r2SCAN shifted to the HSE06 gap gives ZnPtF6 (R-3) a refractive index at 589 nm (across c) of 1.75 and a refractive index at 589 nm (along c) of 1.77.
DFT-r2SCAN gives cubic WAl₁₂ (Im3̄) a mean Bader charge (W) of -5.65 e and a mean Bader charge (Al) of 0.47 e.
DFT-r2SCAN predicts that monoclinic tungstia (WO₃) (Pm) has a distance to the next valence band of 0.01 eV.
r2SCAN+U shifted to the HSE06 gap predicts that trigonal HgCdNiF₆ (P3̄1c) has a refractive index at long wavelengths of 1.63, an electronic permittivity of 2.66, a refractive index at 589 nm of 1.65, a birefringence at long wavelengths of 0.050, a birefringence at 589 nm of 0.054 and a Abbe number of 39.